Calculated properties

According to GW (G₀W₀@PBE), HgSb2Se2Cl2 (No. 12) (biaxially strained by +2.4% in the (001) plane) has a theoretical energy gap of 1.54 eV. At the DFT-HSE06 level, CrGaV2O8 (C2/m) shows a theoretical energy gap of 3.98 eV. At the HISS level, AlZnPdRh (No. 99) (P = 6 GPa) shows a theoretical energy gap of 0.00 eV. According to r2SCAN+D3(BJ), RbKLi2Se2 (P4mm) (on the lattice of RbKLi2S2) has a theoretical energy gap of 3.49 eV. According to DFT-PBEsol, MoWN (No. 10) has a theoretical energy gap of 0.00 eV. At the HSE12s level, BiAgBaSr (No. 216) shows a theoretical energy gap of 0.18 eV. According to r2SCANh, Hg3BeS4 (No. 121) has a theoretical energy gap of 1.37 eV. According to BEEF-vdW, Ti2MgO5 (No. 59) has a theoretical energy gap of 3.08 eV. In experiments on Ti2MgO5 (Cmcm), the band gap is 3.6 eV (298 K). According to DFT-r2SCAN, Ga5InBa4Si2 (No. 44) has a theoretical energy gap of 0.00 eV. At the DFT-r2SCAN level, scheelite-type VYO4 shows a theoretical energy gap of 3.17 eV. As measured, VYO4 (I41/amd) has a band gap of 3.8 eV. At the r2SCAN+rVV10 level, CuCo3NiTa (No. 160) shows a theoretical energy gap of 0.00 eV. At the optB88-vdW level, ordered Ba0.5Ca0.5N6 (No. 6) shows a theoretical energy gap of 3.59 eV.